Q: What does PET-OMat-S (machine-learned potential) give for CuGa2Te4 in P-42m (remark: without LO-TO splitting)?
A: The top optical phonon is 215 cm⁻¹.

Task: estimate the DFT (PBEsol) result for Al3Nb2TaTi3W3 in Imm2 (remark: without LO-TO splitting).
Answer: top optical phonon 342 cm⁻¹

Q: What does HSE06 hybrid DFT give for CoGa2V in P4/mmm (remark: without LO-TO splitting)?
A: The top optical phonon is 288 cm⁻¹.

Task: estimate the DFT (PBEsol) result for AlLiSe2 in I-42d (remark: without LO-TO splitting).
Answer: top optical phonon 375 cm⁻¹

Task: estimate the AM05 result for Cu3W in Pm-3m (remark: without LO-TO splitting).
Answer: top optical phonon 191 cm⁻¹

Q: What does DFT (PBEsol) give for AlB2GaSb4 in Pmm2 (+3% biaxial strain in (001), no Poisson relaxation) (remark: without LO-TO splitting)?
A: The top optical phonon is 480 cm⁻¹.

Task: estimate the DFT (PBEsol) result for Au2Hf in I4/mmm (at the lattice parameters of TiAu2) (remark: without LO-TO splitting).
Answer: top optical phonon 181 cm⁻¹

Q: What does r2SCAN meta-GGA give for Ca4SSe3 in Cmmm ((001) plane strained biaxially by -1.2%) (remark: without LO-TO splitting)?
A: The top optical phonon is 272 cm⁻¹.

Task: estimate the MACE-MPA-0 (machine-learned potential) result for Li2AgSbS4 in I-42m (remark: without LO-TO splitting).
Answer: top optical phonon 354 cm⁻¹

Q: What does DFT (PBEsol) give for BeCdPo2 in Pmn2_1 (remark: without LO-TO splitting)?
A: The top optical phonon is 442 cm⁻¹.

Task: estimate the PET-OMAD-S (machine-learned potential) result for PtS in P4_2/mmc (remark: without LO-TO splitting).
Answer: top optical phonon 460 cm⁻¹

Task: estimate the HSE06 hybrid DFT result for Nb2RhV in P4/mmm ((001) plane strained biaxially by +3%) (remark: without LO-TO splitting).
Answer: top optical phonon 282 cm⁻¹

Task: estimate the DFT (PBEsol) result for Al3B2P4Sb in R3m (remark: without LO-TO splitting).
Answer: top optical phonon 726 cm⁻¹

Q: What does DFT (PBEsol) give for BaO6Ta2 in P-31m (+3% biaxial strain in (11-20), no Poisson relaxation) (remark: without LO-TO splitting)?
A: The top optical phonon is 735 cm⁻¹.

Q: What does r2SCAN+D3(BJ) give for Cl6MgZn2 in C2/m (at the lattice parameters of MgCd2Cl6) (remark: without LO-TO splitting)?
A: The top optical phonon is 299 cm⁻¹.

Q: What does r2SCAN meta-GGA give for CGa2S in I-42d (-3.6% biaxial strain in (100), no Poisson relaxation) (remark: without LO-TO splitting)?
A: The top optical phonon is 764 cm⁻¹.